| formula | system | functional | remark | result |
|---|---|---|---|---|
| amorphous TiO$_2$ with 4.1 OH/nm² | reaction Ru(acac)2(CO)2 → RuC12H14O6* (in which its C bonds to the surface's O; Ru(acac)2(CO)2 = bis(acetylacetonato)dicarbonylruthenium), cell footprint 1.46 nm², gas pressure set to 10 Pa | transition-state theory on optB88-vdW//r2SCAN+rVV10 | r2SCAN+rVV10 missed its lab check on sticking probabilities; a lower, reacted state exists; one patch of a glass that a learned potential made; the product can fall back, so it assumes a further step that takes 1 s; with estimated vibrations | common logarithm of the net per-site reaction rate in s⁻¹ at 150 °C, competition from other reactions ignored -11.0; common logarithm of the net per-site reaction rate in s⁻¹ at 250 °C, competition from other reactions ignored -12.1; common logarithm of the net per-site reaction rate in s⁻¹ at 350 °C, competition from other reactions ignored -12.9; common logarithm of the net per-site reaction rate in s⁻¹ at 450 °C, competition from other reactions ignored -13.5 |
| amorphous HfO$_2$ with 6.7 OH/nm² | H2O adsorbed on a full inhibitor layer of isopropanol (bound by iPrOH + OH* → C3H7O* + H2O; 5.0 per nm²), cell footprint 1.19 nm², gas pressure set to 10 Pa | transition-state theory on optB88-vdW//r2SCAN+rVV10 | r2SCAN+rVV10 missed its lab check on layers' densities and losses; one patch of a glass that a learned potential made | lg θ$_{eq}$ for molecular adsorption at 250 °C, with no reactions considered -4.9 |
| pristine Ru(0001) | reaction Si(OH)(OtBu)3 → C12H27O4Si* + H* (by O-H scission; Si(OH)(OtBu)3 = tris(tert-butoxy)(hydroxy)silane) at a full inhibitor layer of aniline (bound by aniline → C6H6N* + ½ H2; 1.9 per nm²), cell footprint 1.57 nm², gas pressure set to 10 Pa | transition-state theory on r2SCAN+rVV10 | not checked against measurements; assumes that the H is carried off; with estimated vibrations | common logarithm of the net per-site reaction rate in s⁻¹ at 150 °C, competition from other reactions ignored 4.2; common logarithm of the net per-site reaction rate in s⁻¹ at 250 °C, competition from other reactions ignored 4.1; common logarithm of the net per-site reaction rate in s⁻¹ at 350 °C, competition from other reactions ignored 4.1 |
| amorphous Si$_3$N$_4$ with F and NH surface densities of 4.3 and 4.3 nm⁻², respectively | tetrakis(ethylmethylamido)hafnium adsorbed, cell footprint 1.16 nm², gas pressure set to 10 Pa | transition-state theory on ωB97M-V//r2SCAN+rVV10 | not checked against measurements; crowded by its periodic images; one patch of a glass that a learned potential made; the slab has a lower form | lg θ$_{eq}$ for molecular adsorption at 250 °C, with no reactions considered -4.6 |